First-principles data

tungsten (W) (Im-3m), substitutional-interstitial Al-O pair (Al on the W site), cell with 108 lattice sites, defect–defect distance 4.78 Å, 1 bridging host atom, O 4-fold coordinated to W; PBEsol on rescaled r²SCAN geometries (remark: not checked against measurements; the interaction reaches far, so further shells and periodic images may matter); E_b (positive if bound): 0.195 eV
α-cristobalite SiO2(101) surface with 4.9 single silanol groups/nm², reaction O-GaEt(OH)* + H2O → O-Ga(OH)2* + C2H6 (co-reactant's ligand exchange; following O-H* + GaEt3 → O-GaEt2* + C2H6 and then O-GaEt2* + H2O → O-GaEt(OH)* + C2H6; the grafted Ga is bonded to one O and one OH of the surface), slab area 1.63 nm² per cell; RPBE//r²SCAN+rVV10 (remark: not checked against measurements; includes a rearrangement of the surface); ΔE_ads of the pre-reaction complex (negative when bound): -0.68 eV
wurtzite GaN (P63mc), interstitial Ta, net spin 1 μB at charge +4 and 0 μB at charge +3, in a metastable form at charge +3; HISS (remark: the same atoms are lower as another defect; an unsure charge correction); total mass-weighted distortion ΔQ (+4/+3): 7.31 amu^½ Å; largest atom displacement on changing charge state, +4/+3: 0.39 Å
the reaction N2H4* + Cl* → NH2NH* + HCl* on Mo(110) precovered with 5.3 Cl per nm², 1.12 nm² cell; RPBE//rev-vdW-DF2 (remark: not checked against measurements; the layer rearranges into a higher form than its reference, and a lower one may exist; an adsorbed state may be short-lived); ΔE of reaction with adsorbates at infinite separation: 0.84 eV
InAl3P4 (P-43m), molybdenum atom occupying an aluminum lattice site, alloy with an ordered atomic arrangement; HSE06 hybrid DFT; nearest-neighbour Mo–P distance, charge state +1: 2.38 Å; displacement of Mo from the lattice site in charge state +1: 0.01 Å; nearest-neighbour Mo–P distance, charge state 0: 2.42 Å; displacement of Mo from the lattice site in charge state 0: 0.01 Å; nearest-neighbour Mo–P distance, charge state -1: 2.46 Å; displacement of Mo from the lattice site in charge state -1: 0.01 Å
hafnium silicate (HfSiO4) (I41/amd), complex formed by an oxygen vacancy and a nitrogen atom occupying an oxygen lattice site, defect charge +3, C1 point symmetry; r2SCAN meta-GGA; nitrogen–oxygen bond distance in the defect center: 1.567 Å; net spin magnetic moment: 0 Bohr magnetons
dissociation of adsorbed cyclo[C(O)CCH2CHCCCH2CH2] into cyclo[C(O)CCHCHCCCH2CH2]* and H* on Ir(100); optB88-vdW//rev-vdW-DF2 (remark: not checked against measurements); ΔE of reaction with adsorbates at infinite separation: -0.04 eV
ZnEt2 adsorbed on bare tetragonal SrTiO3(001), SrO-ended, non-dissociative adsorption, θ = 0.83 nm⁻²; r²SCAN+rVV10 (remark: the real surface's reconstruction is left out); deformation energy of the surface: 0.20 eV; adsorbate strain energy (distortion/interaction analysis): 0.61 eV; interaction energy (E_int) of the distorted fragments, adsorbate and surface: -2.36 eV; dispersion component of the adsorption energy from the nonlocal correlation functional: -0.41 eV
clean (0001) surface of titanium, surface Ti atom (bonded to H and 9 Ti, and to O of the adsorbate; 0.1 Å above the adsorbate-free surface's top heavy atom; one of 2 alike) beside reacted EtOH (split into C2H5O (on Ti) and H (on Ti)), coverage 0.84 × 10¹⁴ cm⁻²; r²SCAN ΔSCF on r²SCAN+rVV10 geometries (remark: its lab check passed, but had no case like this; other products may be lower); E_B(Ti 2p3/2) (E_F = 0, calibrated to one experimental line): 453.91 eV; titanium 2p3/2 core-electron binding energy shift (ΔCEBE) from the same level in the substrate: 0.18 eV; initial-state contribution to the Ti 2p3/2 core-level shift relative to the substrate peak: 0.37 eV; final-state component of the Ti 2p3/2 CLS (referenced to the substrate line): -0.19 eV
the transition state of the gas-phase silylation IrCl(CO)3 + SiH2Cl2 → Ir(SiHCl2)(CO)3 + HCl, singlet path, step 2 of 2; ωB97X-D3(BJ); r(H–Cl) for the bond made in the reaction: 1.48 Å; H-Cl Mayer bond order (bond formed by the reaction): 0.57
MgO(100) (initially clean) + 11.4 HBr(ads) per nm², 1.41 nm^2 surface supercell; RPBE//r²SCAN+rVV10 (remark: a rebuilt layer, which a real surface needn't reach); ΔE_vac vs. the unmodified surface (referenced to the potential deep in the slab): 3.04 eV
bare TiC(100) surface, ordered monolayer of the thiol C6H6S (R-SH → RS* + ½ H2, R = phenyl), surface density 3.06 molecules per nm², 2 in each cell; BEEF-vdW on rev-vdW-DF2 geometries (remark: this kind of calculation missed its lab check; such changes were mostly too negative); work function shift relative to the uncoated surface: -1.33 eV
non-crystalline In-Ga oxide of metal composition In:Ga = 1:5, Ga atom (with a share of the trapped electrons; neighbours O at 1.95, 2.04 and 2.15 Å; nearest metal Ga at 2.50 Å; 1.75 Å from the defect) at an O vacancy holding one H (charge -1; as H on metal; the missing O was bonded to 3 Ga; nearest metals Ga at 1.8 Å, Ga at 1.8 Å, Ga at 2.0 Å, Ga at 3.3 Å and Ga at 3.6 Å); r2SCAN meta-GGA (remark: such values missed their lab check; a learned potential made the glass; metals trap two of the electrons, and in HSE06 such forms are almost never as stable as charge +1); ⁷¹Ga quadrupolar coupling constant C_Q: -25.2 MHz; quadrupolar asymmetry: 0.53
cubic BN (F-43m) with a 1.56% Ge fraction on the N sublattice (1.3×10²¹ cm⁻³), periodic impurity array (q = 0), undoped r2SCAN latt. params., site sym. 3m, w/o SOC; HSE06 on r²SCAN geometries (remark: not checked against measurements; another form is close in energy, and other methods may prefer it); calculated mean energy of the lowest majority-spin Ge p level in the gap (above the valence band edge): 1.39 eV; calculated bottom of the lowest majority-spin Ge p level in the gap (above the valence band edge): 1.26 eV; calculated top of the lowest majority-spin Ge p level in the gap (above the valence band edge): 1.45 eV; filling of the lowest majority-spin Ge p level in the gap: 100 %; share on Ge of the lowest majority-spin Ge p level in the gap: 35 %
hydroxylated m-HfO2(001) slab with 7.6 bridge-bonded OH per nm² of surface, surface O atom (bonded to 2 Hf, and to O of the adsorbate; accepting an H bond from O; 0.2 Å below the adsorbate-free surface's top heavy atom) beside adsorbed atomic O, coverage 0.95 × 10¹⁴ cm⁻²; r²SCAN on r²SCAN+rVV10 geometries; Bader charge on O in the ground state: -0.75 e; Bader atomic charge q(O) in the core-hole final state, hole charge counted: -0.43 e
the first intermediate in the aqueous cleavage of the Si-C bond of Si(OH)3-CH3 (a cluster model of a low-k organosilicate) by acid hydrolysis with H3O⁺, 6 further explicit waters, etchant at 1 mol/L, dissociative path; at this point: with the bond broken and nothing in its place; B3LYP-D4/C-PCM; internuclear distance of the scissile Si–C bond to the leaving group: 2.964 Å
Cu on the W site at the coincidence interface between tetragonal WSi2(110) and Ta-terminated TaN(0001) in the WC structure, one solute per 0.71 nm² of interface, lattice-matched at 4:9 surface cells with a 0.2° twist, mismatch strain of 3.1% and 2.3% taken up by TaN; r2SCAN meta-GGA (remark: not checked against measurements; an idealized interface, with no sites tried inside the TaN; the host has moments that may be an artifact; the conductor would break within itself first); impurity segregation energy to the cleaved TaN face from substitutional solution in bulk WSi2 (negative favours segregation): -2.07 eV
4H-silicon carbide (P63mc), complex formed by interstitial hydrogen and a vanadium atom occupying a silicon lattice site, at the k site of Si, total magnetic moment 1 μ_B for q = +1 and 2 μ_B for q = 0; HISS + one-dimensional multiphonon theory with HSE06 coupling (remark: from an extrapolated curve; such values missed their lab check badly, and real capture can be far faster); hole trapping cross-section at 300 K, direct multiphonon mechanism, trap charge 0 before capture: 1.2e-19 cm²
bixbyite indium oxide, complex formed by a gallium atom occupying an indium lattice site and a carbon atom occupying an oxygen lattice site, charge +3, spin 1/2, on the In site with 6 O at a mean 2.19 Å, about C1 symmetry, nucleus: Ga with 3 O at 1.85 to 1.86 Å and 1 C at 1.91 Å, part of the defect, 3.31 Å from the atom with the most spin; HSE06 hybrid DFT (remark: probably depends on the cell's size; the isotropic part lacks core polarization); ⁶⁹Ga principal hyperfine coupling constant (smallest in magnitude): 0.79 MHz; intermediate-magnitude principal value of the ⁶⁹Ga hyperfine tensor: 2.45 MHz; ⁶⁹Ga principal hyperfine coupling constant (largest in magnitude): 15.9 MHz
a-InGaZnO (In:Ga:Zn = 3:1:1), Ga atom (bonded to 4 O; 3.51 Å from the defect) at interstitial H (charge -1; as a hydroxyl; nearest metals Zn at 2.3 Å, In at 2.4 Å, In at 2.5 Å, In at 3.0 Å and In at 3.2 Å); r2SCAN meta-GGA (remark: not checked against measurements; a learned potential made the glass; it may ionize in a larger cell; metals trap two of the electrons, and in HSE06 such forms are almost never as stable as charge +1; without the cell's charged background, about 0.2 eV higher per unit of positive charge; with the core hole its sign may differ); initial-state Ga 1s core-level shift (CLS) from the mean Ga binding energy in the defect-free film: 0.12 eV; change in the atom's initial-state Ga 1s binding energy on introducing the defect: -0.06 eV
Si(100)-(2×1):Cl with one Cl on each dimer atom, etch step (*Ge)2(*SiCl)SiCl + Cl(g) → (*Ge)(*SiCl)SiCl2 + *Ge• (Cl• breaking the Si-Ge back bond, from the Si side; Ge in place of two of the site's Si neighbours), 1.18 nm^2 surface supercell; r²SCAN+rVV10 (remark: not checked against measurements; without the halogen atom's spin-orbit coupling); ΔE_ads before reaction (negative if bound): -0.30 eV
amorphous Ga-Zn oxide (Ga:Zn = 2:1), O atom (bonded to 1 Ga and 2 Zn; 3.60 Å from the defect) at an O vacancy (charge +2; the missing O was bonded to 2 Ga and 1 Zn; nearest metals Zn at 2.2 Å, Ga at 2.9 Å, Ga at 3.4 Å, Ga at 3.4 Å and Zn at 3.4 Å); HSE06 on r²SCAN geometries (remark: such values missed their lab check; a learned potential made the glass; includes a lasting rearrangement of the glass; the sign means little, as η is near 1); ¹⁷O quadrupole coupling constant (C_Q): 4.98 MHz
zinc-blende AlP (F-43m), Fe on Al's site, neutral, 5 unpaired electrons; r²SCAN + T-matrix and Boltzmann transport (remark: this method missed its lab check; leaves out scattering by the defect's spin or reorientation); phonon thermal conductivity at 300 K and a defect density of 1 × 10¹⁷ cm⁻³: 106 W/mK; κ_ph (T = 300 K, n_def = 1 × 10¹⁸ cm⁻³): 105 W/mK; κ_L at 300 K with 1 × 10¹⁹ defects/cm³: 97.1 W/mK; 300 K lattice thermal conductivity at a defect density of 1E20 cm-3: 64.4 W/mK; 300 K lattice thermal conductivity at a defect density of 1E21 cm-3: 26.9 W/mK
reaction Si3H8* → SiH3SiH2* + SiH3* on Ni-terminated δ-Ni2Si(100) (axes b < a < c) precovered with 2.9 PF3 per nm², cell cross-section 1.05 nm^2; optB88-vdW//rev-vdW-DF2 (remark: not checked against measurements; the layer rearranges into a higher form than its reference, and a lower one may exist; an adsorbate has partly split; it may split as it lands); ΔE of reaction with adsorbates at infinite separation: -1.01 eV